Simulation summary

We ran PBE on ordered Cd₀.₅Zn₀.₅S (space group R3m) and found that its mass density is 4.380 g/cm^3, its average distance from each atom to its closest neighbor is 2.407 Å, its unit cell dimension a is 4.004 Å, its c-axis length is 19.82 Å and its average nearest-neighbor distance at the 4-coordinate S site is 2.463 Å. When CdSnCu2S4 (space group C2) is calculated with PBE+D3(BJ), the mass density is 5.758 g/cm^3, the average distance from each atom to its closest neighbor is 2.456 Å, the unit cell dimension a is 7.428 Å, the b is 7.428 Å, the c-axis length is 6.298 Å and the conventional-cell β is 126.1 deg. As measured, CdSnCu2S4 (tetragonal, I-42m) has a density of 4.77 g/cm³ (calculated from X-ray cell). We ran PBE on Al₂PCl (space group Pmn2₁) and found that its mass density is 1.833 g/cm^3, its average distance from each atom to its closest neighbor is 2.261 Å, its unit cell dimension a is 3.676 Å, its b is 11.98 Å, its c-axis length is 4.953 Å and its average distance from the Al site to the atoms in its nearest-neighbour shell is 2.645 Å. We ran PBEsol on Mn₂Ni₂N (manganese nickel nitride) (space group Cmmm) and found that its mass density is 7.857 g/cm^3, its average distance from each atom to its closest neighbor is 1.901 Å, its unit cell dimension a is 5.965 Å, its b is 6.290 Å, its c-axis length is 2.718 Å and its average distance from the Ni site to the atoms in its nearest-neighbour shell is 1.904 Å.